DFT results

[r²SCAN+rVV10] BaZnSb₂ [Pnma]: barium 5p occupation number per atom = 6.0, normalized first moment of the occupied Ba 5p projected density of states about EF = -13.65 eV, zinc 3d occupation number per atom = 10, normalized first moment of the occupied Zn 3d projected density of states about EF = -7.66 eV, antimony 5s occupation number per atom = 1.8, normalized first moment of the occupied Sb 5s projected density of states about EF = -9.06 eV
[DFT (r2SCAN)] Co₂PdPt [Cmmm]: 3d-projected local density of states at the Fermi level per eV per cobalt atom = 0.96, 4d-projected local density of states at the Fermi level per eV per palladium atom = 0.27, 5d-projected local density of states at the Fermi level per eV per platinum atom = 0.32
[r²SCAN+rVV10] C₁₈H₃₀CdN₄O₆S₂ [P1̄]: energy above the convex hull = 168 meV per atom, cohesive energy per atom = 4.45 eV per atom, mass per unit volume = 1.77 g cm⁻³
[DFT (r2SCAN)] CeAuSn [P63mc]: linear pressure coefficient of Eg = 2.4 meV/GPa, calculated hydrostatic deformation potential of the gap (dE_g/dlnV) = -0.18 eV, calculated V(∂Eg^dir/∂V) = -0.18 eV, logarithmic derivative of the magnetic moment with respect to volume = -0.02, B = 73.5 GPa
[DFT (r2SCAN)] SrCaGa₄O₈ [Imm2]: elastic constant C11 = 148 GPa, elastic constant C12 = 54.7 GPa, elastic constant C13 = 50.0 GPa, elastic constant C22 = 171 GPa, elastic constant C23 = 74.1 GPa, elastic constant C33 = 161 GPa
[DFT (r2SCAN)] CaY₃Fe [Pm3̄m]: ε2^inter(3 eV) = 11, ε2^inter(5 eV) = 3.6
[r²SCAN+rVV10] AlNbBr₈ [Cmcm]: magnitude of the Nb quadrupole coupling constant = 66.6 MHz, highest ν_NQR(Nb) = 10.9 MHz
[r²SCAN shifted to the HSE06 gap] TlBaSrYCu₂O₇ [Pm]: n(0) = 2.31, electronic contribution to the dielectric constant = 5.33, refractive index at a wavelength of 589 nm = 2.50, Δn(λ → ∞) = 0.155, birefringence at 589 nm = 0.286, optical absorption edge at 1 μm⁻¹ (direct transitions only) = 2.85 eV